formula, space group, system, functional, remark, result
MgO, Fm-3m, "Li on Mg's site, charge -1", r²SCAN, -, O Bader charge averaged over 6 atoms located 2.2 Å from the center of the defect -1.66 e; Mg Bader charge averaged over 9 atoms located 2.9 Å from the center of the defect 1.67 e; Mg Bader charge averaged over 2 atoms located 4.2 Å from the center of the defect 1.66 e
m-hafnium dioxide, -, "La_Hf–Ta_Hf complex, charge 0, atom: O with 1 Ta at 1.93 Å, 1 Hf at 2.11 Å and 1 La at 2.44 Å, 1.9 Å from the defect", r²SCAN, -, ground-state q_Bader(O) -1.24 e; shift in the QTAIM atomic charge of O from its value in the defect-free crystal 0.05 e
hexagonal La2O3 with a bare (0001) surface, -, "surface O atom (bonded to O and 3 La; 2.3 Å below the adsorbate-free surface's top heavy atom; one of 2 alike) beside reacted H2O2 (split into 2 × OH (on La)), adsorption density 0.83 nm⁻²", r²SCAN on r²SCAN+rVV10 geometries, "other products may be lower; a little less sure, as it converged slowly", "final-state Bader charge of O, including the core-hole charge -0.44 e"
OH-terminated α-cristobalite SiO2(101) bearing 4.9 single Si–OH groups per square nanometer, -, "O atom (in C4H12NO3Si; bonded to H and O; accepting an H bond from O, donating an H bond to O) of the adsorbed product of the step O-SiH2(NHtBu)* + O3 → O-SiH(NHtBu)(OOOH)* (earlier: SiH2(NHtBu)2 binds at O-H and loses NHtBu as tBuNH2), adsorption density 0.61 nm⁻²", r²SCAN on r²SCAN+rVV10 geometries, the product may have lower forms, ground-state partial charge on O from Bader analysis -0.62 e
amorphous Al2O3 with 7.2 OH per nm², -, "O atom (bonded to C and Hf, and to Al of the surface) of intact adsorbed Hf(OiPr)4, coverage 0.45 per nm²", r²SCAN on r²SCAN+rVV10 geometries, "one small patch, and a learned potential made the glass; the surface is metastable, as it has a lower form", "ground-state partial charge on O from Bader analysis -1.36 e; final-state Bader charge of O, including the core-hole charge -0.78 e; adsorbate Bader electron gain in the core-hole state (overstates charge transfer) 0.12"
titanium mononitride, Fm-3m, "cleavage fracture on a (100) plane decorated with O_N substitutional defects, areal density of O 2.79 per nm² (1 every 4 planar primitive cells), neutral cell, cleaved between layers 2.12 Å apart with Ti and N outermost on each face, O on the surface after separation and relaxation", r²SCAN, -, q_Bader(O) -1.44 e; d_min(O-Ti) 2.199 Å; vertical position of O with respect to the outermost host atom (positive outward) -0.04 Å
hydroxylated monoclinic ZrO2(001) surface (7.5 bridging OH/nm²), -, "surface O atom (bonded to H and 2 Zr, and to Hf of the adsorbate; level with the adsorbate-free surface's top heavy atom) beside the adsorbed product of the step O-H* + Hf(NMe2)4 → O-Hf(NMe2)3* + HNMe2, adsorption density 0.93 nm⁻²", r²SCAN on r²SCAN+rVV10 geometries, the product may have lower forms, "ground-state partial charge on O from Bader analysis -1.34 e; final-state Bader charge of O, including the core-hole charge -0.85 e"
wurtzite ZnO, P63mc, "Ag on Zn's site next to Al on Zn's site, charge 0", r²SCAN, -, q_Bader(O) for one atom 3.7 Å from the defect center -1.23 e; q_Bader(Zn) for one atom 4.2 Å from the defect center 1.27 e; Zn Bader charge averaged over 5 atoms located 4.3 Å from the center of the defect 1.27 e; q_Bader(Zn) for one atom 4.9 Å from the defect center 1.27 e